compound, symmetry, system, functional, result
triclinic AlI8InY2, "P-1, No. 2", -, LDA, average volume per atom 38.2 Å^3/atom
hexagonal GaZr3, "P63/mmc, No. 194", -, WC, density of states within about 0.2 eV of the Fermi energy 0.884 states/eV per atom
tetragonal AuPd3, "I4/mmm, No. 139", -, MS1, average volume per atom 15.2 Å^3/atom
Cs2H2FCl3, Fmm2, -2.4% uniaxial strain along [100], AM05, calculated band-gap energy 5.10 eV